Q: What does LDA give for Sc8AlInN10 [P2/m] (+4.5% biaxial strain in the (001) plane) (remark: doubtful)?
A: The strain energy per atom is 63.33 meV/atom.

Task: estimate the rigid-ion Morse (force field) result for BaSrTi2O6 [Pm] (+3% uniaxial strain along [100], other dimensions held) (remark: doubtful).
Answer: strain energy per atom 7.559 meV/atom and longitudinal stress in uniaxial tension (+) or compression (−) 6.163 GPa

Q: What does PBEsol give for YAgTe2 [P-421m] (+1% uniaxial strain along [110])?
A: The strain energy per atom is 0.512 meV/atom and the longitudinal stress in uniaxial tension (+) or compression (−) is 0.599 GPa.

Q: What does PBE give for CdZn2O3 [P3m1] (+2% biaxial strain in the (0001) plane)?
A: The strain energy per atom is 5.029 meV/atom and the half-trace of the in-plane stress tensor (compression negative) is 2.992 GPa.

Q: What does PET-OMat-S (machine-learned potential) give for LaLuAl2O6 [I-42m] (-2.4% biaxial strain in the (100) plane)?
A: The strain energy per atom is 16.69 meV/atom and the half-trace of the in-plane stress tensor (compression negative) is -10.94 GPa.

Q: What does PET-MAD-S 1.6+D3(BJ) (machine-learned potential) give for NbP [I41md] (+3% biaxial strain in the (001) plane)?
A: The strain energy per atom is 27.02 meV/atom and the half-trace of the in-plane stress tensor (compression negative) is 9.007 GPa.

Task: estimate the GFN1-xTB (tight binding) result for SnSi3 [R3m] (-1.5% biaxial strain in the (0001) plane).
Answer: strain energy per atom 4.752 meV/atom and half-trace of the in-plane stress tensor (compression negative) -2.078 GPa

Task: estimate the PBE+D3(BJ) result for CdCl2 [R-3m] (+2% uniaxial strain along [11-20], other dimensions held).
Answer: strain energy per atom 1.092 meV/atom and longitudinal stress in uniaxial tension (+) or compression (−) 1.025 GPa

Q: What does PBE give for ThMn12-type Be12Ti (+0.75% biaxial strain in the (100) plane) (remark: doubtful)?
A: The strain energy per atom is 0.956 meV/atom.

Task: estimate the PBE result for Na2TaNbO6 [P4/mmm] (-3% biaxial strain in the (001) plane).
Answer: strain energy per atom 37.14 meV/atom and half-trace of the in-plane stress tensor (compression negative) -16.71 GPa

Task: estimate the r2SCAN result for KAgO [I4/mmm] (+3% shear strain between [110] and [001]).
Answer: strain energy per atom 0.548 meV/atom and σ_shear 0.261 GPa

Task: estimate the PET-OMAD-S (machine-learned potential) result for Y3Sc2In3N8 [Cm] (+3% biaxial strain in the (010) plane).
Answer: strain energy per atom 24.19 meV/atom and half-trace of the in-plane stress tensor (compression negative) 9.825 GPa

Q: What does MACE-MPA-0 (machine-learned potential) give for a two-dimensional crystal of Mo2ReS3Se3 (+2% biaxial strain in its plane)?
A: The strain energy per atom is 13.03 meV/atom and the average in-plane stress (tensile positive) is 3.200 N/m.

Task: estimate the PBE result for Tl3NbSe4 [I-43m] (-2% biaxial strain in the (110) plane).
Answer: strain energy per atom 2.310 meV/atom and half-trace of the in-plane stress tensor (compression negative) -0.556 GPa

Task: estimate the PBE+D3(BJ) result for HfF2I2 [Cmmm] (+1.6% uniaxial strain along [100]) (remark: doubtful).
Answer: strain energy per atom 2.997 meV/atom

Q: What does GFN1-xTB (tight binding) give for GaP [R-3m] (+2.4% biaxial strain in the (0001) plane)?
A: The strain energy per atom is 8.658 meV/atom and the half-trace of the in-plane stress tensor (compression negative) is 2.245 GPa.

Q: What does EAM (force field) give for CoPd [R-3m] (+1.5% biaxial strain in the (10-10) plane, other dimensions held)?
A: The strain energy per atom is 7.862 meV/atom and the half-trace of the in-plane stress tensor (compression negative) is 6.197 GPa.

Q: What does PBE give for LiNb2AgO6 [R32] (-1% uniaxial strain along [0001])?
A: The strain energy per atom is 0.606 meV/atom and the longitudinal stress in uniaxial tension (+) or compression (−) is -1.632 GPa.

Task: estimate the Stillinger-Weber (force field) result for CdZnSSe [Pmm2] (+0.8% uniaxial strain along [001]).
Answer: strain energy per atom 0.350 meV/atom and longitudinal stress in uniaxial tension (+) or compression (−) 0.597 GPa

Q: What does PBE give for Zn6WTeN8 [Pm] (-2.4% uniaxial strain along [001])?
A: The strain energy per atom is 4.036 meV/atom and the longitudinal stress in uniaxial tension (+) or compression (−) is -4.126 GPa.

Q: What does SevenNet-0 (machine-learned potential) give for In2PSb [P3m1] (-3.6% biaxial strain in the (10-10) plane, other dimensions held)?
A: The strain energy per atom is 23.97 meV/atom and the half-trace of the in-plane stress tensor (compression negative) is -3.755 GPa.

Task: estimate the PBEsol result for Li2PdH4 [I4/mmm] (-1.5% biaxial strain in the (001) plane).
Answer: strain energy per atom 1.559 meV/atom and half-trace of the in-plane stress tensor (compression negative) -1.518 GPa

Q: What does PBEsol give for LuGaO3 [P63/mmc] (-0.5% biaxial strain in the (0001) plane)?
A: The strain energy per atom is 0.499 meV/atom and the half-trace of the in-plane stress tensor (compression negative) is -1.218 GPa.

Task: estimate the MACE-MPA-0+D3(BJ) (machine-learned potential) result for a two-dimensional crystal of Sc2Se2Te (+1.2% biaxial strain in its plane).
Answer: strain energy per atom 2.376 meV/atom and average in-plane stress (tensile positive) 1.157 N/m

Q: What does PBEsol give for a two-dimensional crystal of Pb2SSe (+4% uniaxial strain along a shortest lattice vector, other dimensions held)?
A: The strain energy per atom is 10.93 meV/atom and the uniaxial stress (tension positive) is 1.872 N/m.

Task: estimate the PET-MAD-S 1.6+D3(BJ) (machine-learned potential) result for 10H-ZnS (+1% biaxial strain in the (0001) plane).
Answer: strain energy per atom 1.869 meV/atom and half-trace of the in-plane stress tensor (compression negative) 1.536 GPa

Task: estimate the CHGNet 0.3.0 (machine-learned potential) result for HfNbCN [R3m] (-3% uniaxial strain along [1-100]).
Answer: strain energy per atom 5.816 meV/atom and longitudinal stress in uniaxial tension (+) or compression (−) -5.591 GPa

Q: What does SevenNet-0 (machine-learned potential) give for HfZr2TiO8 [Cm] (-3.6% uniaxial strain along [100], other dimensions held)?
A: The strain energy per atom is 11.37 meV/atom and the longitudinal stress in uniaxial tension (+) or compression (−) is -7.209 GPa.

Task: estimate the PET-OMat-S (machine-learned potential) result for Lu2Ni3Si5 [Ibam] (+1% uniaxial strain along [010]).
Answer: strain energy per atom 0.673 meV/atom and longitudinal stress in uniaxial tension (+) or compression (−) 1.494 GPa

Q: What does PBEsol give for ZrNbN2 [P4/mmm] (+2% uniaxial strain along [001], other dimensions held) (remark: doubtful)?
A: The strain energy per atom is 7.588 meV/atom.

Q: What does PBE give for CoSb3 [Im-3] (+1% uniaxial strain along [111])?
A: The strain energy per atom is 0.893 meV/atom and the longitudinal stress in uniaxial tension (+) or compression (−) is 1.240 GPa.

Task: estimate the SevenNet-l3i5 (machine-learned potential) result for SnSiO4 [C2] (+3% biaxial strain in the (100) plane).
Answer: strain energy per atom 5.356 meV/atom and half-trace of the in-plane stress tensor (compression negative) 1.495 GPa